Simulation summary

aqueous conversion of [Cu(OH)2(H2O)3] (square pyramidal, doublet) to [Cu(OH)2(H2O)] (T-shaped, doublet), liquid water as the balancing species by r²SCAN-D4/SMD//B3LYP-D4 with no outer waters (remark: not checked against measurements) -> standard Gibbs energy change at 25 °C 18.4 kJ/mol
aqueous conversion of [Co(O2)(H2O)5]⁺ (octahedral, quintet, ligand bound by 1 O) to [Co(O2)(H2O)4]⁺ (octahedral, quintet, ligand bound by 2 O), balanced by liquid water; ligand, in any protonation state: peroxide by LC-ωPBE-D3(BJ)/SMD//B3LYP-D4 with no outer waters (remark: not checked against measurements; a ligand is largely a radical, so the oxidation state is only formal) -> standard Gibbs energy change at 25 °C 1.5 kJ/mol
aqueous conversion of [Co(C3H4N2)2(H2O)4]²⁺ (octahedral, quartet, ligand bound by 2 ring N, protonated at ring N ×2) to [Co(C3H4N2)2(H2O)3]²⁺ (trigonal bipyramidal, quartet, ligand bound by 2 ring N, protonated at ring N ×2), balanced by liquid water; ligand, in any protonation state: imidazole by ωB97M-V/SMD//B3LYP-D4 with no outer waters (remark: not checked against measurements) -> standard Gibbs energy change at 25 °C 18.2 kJ/mol
aqueous conversion of [Ag(C3H2O4)(H2O)2]⁻ (roughly seesaw, singlet, ligand bound by 2 carboxyl O) to [Ag(C3H2O4)(H2O)2]⁻ (T-shaped, singlet, ligand bound by 1 carboxyl O), ligand, in any protonation state: malonate by PBE0-D3(BJ)/SMD//B3LYP-D4 with no outer waters (remark: not checked against measurements) -> standard Gibbs energy change at 25 °C 0.0 kJ/mol
aqueous conversion of [HfF4(H2O)2] (octahedral, singlet) to [HfF4(H2O)4] (dodecahedral, singlet), liquid water as the balancing species by r²SCAN-D4/SMD//B3LYP-D4 with no outer waters (remark: not checked against measurements) -> standard Gibbs energy change at 25 °C 24.0 kJ/mol
aqueous conversion of [Ga(H2NSO3)(H2O)5]²⁺ (octahedral, singlet, ligand bound by 1 sulfuryl O) to [Ga(H2NSO3)(H2O)5]²⁺ (octahedral, singlet, ligand bound by 1 amide N), ligand, in any protonation state: sulfamate by r²SCAN-D4/SMD//B3LYP-D4 with no outer waters (remark: not checked against measurements) -> standard Gibbs energy change at 25 °C 4.6 kJ/mol
aqueous conversion of [Ru(HO2)(OH)3(H2O)2] (octahedral, triplet, ligand bound by 1 O, protonated at O) to [Ru(HO2)(OH)3(H2O)2] (octahedral, singlet, ligand bound by 1 O, protonated at O), ligand, in any protonation state: peroxide by PBE0-D3(BJ)/SMD//B3LYP-D4 with no outer waters (remark: not checked against measurements) -> standard Gibbs energy change at 25 °C 18.7 kJ/mol
the aqueous conversion of [LaF2(H2O)6]⁺ (dodecahedral, singlet) to [LaF2(H2O)4]⁺ (octahedral, singlet), balanced by liquid water by r²SCAN-D4/SMD//B3LYP-D4 with no outer waters (remark: not checked against measurements) -> standard Gibbs energy change at 25 °C 12.0 kJ/mol
aqueous conversion of [MoO3(H3SiO4)]⁻ (tetrahedral, singlet, ligand bound by 1 O, protonated at O ×3) to [MoO3(H3SiO4)(H2O)]⁻ (trigonal bipyramidal, singlet, ligand bound by 1 O, protonated at O ×3), balanced by liquid water; ligand, in any protonation state: silicate by ωB97M-V/SMD//B3LYP-D4 with no outer waters (remark: not checked against measurements) -> standard Gibbs energy change at 25 °C 20.4 kJ/mol
aqueous conversion of [CrCl(OH)3(H2O)2]⁻ (octahedral, quartet) to [CrCl(OH)3(H2O)]⁻ (square pyramidal, quartet), liquid water as the balancing species by PBE0-D3(BJ)/SMD//B3LYP-D4 with no outer waters (remark: not checked against measurements) -> standard Gibbs energy change at 25 °C 12.4 kJ/mol
the aqueous conversion of [Fe(C4H5O6)(H2O)4]²⁺ (octahedral, sextet, ligand bound by 1 alcohol OH and 1 carboxyl O, protonated at alcohol O, carboxyl O and coordinated alcohol O) to [Fe(C4H5O6)(H2O)4]²⁺ (octahedral, sextet, ligand bound by 1 alcohol O and 1 carboxyl O, protonated at alcohol O and carboxyl O ×2), ligand, in any protonation state: L-tartrate by ωB97M-V/SMD//B3LYP-D4 with 12 explicit outer waters and a learned potential's vibrations (remark: not checked against measurements; unsure by about 10 kJ/mol) -> standard Gibbs energy change at 25 °C 5.0 kJ/mol
aqueous conversion of [Ti(C4H3O6)(OH)3(H2O)]²⁻ (distorted octahedral, singlet, ligand bound by 1 alcohol O and 1 carboxyl O, protonated at alcohol O) to [Ti(C4H3O6)(OH)3]²⁻ (octahedral, singlet, ligand bound by 1 alcohol O and 2 carboxyl O, protonated at alcohol O), balanced by liquid water; ligand, in any protonation state: L-tartrate by r²SCAN-D4/SMD//B3LYP-D4 with no outer waters (remark: not checked against measurements) -> standard Gibbs energy change at 25 °C -10.8 kJ/mol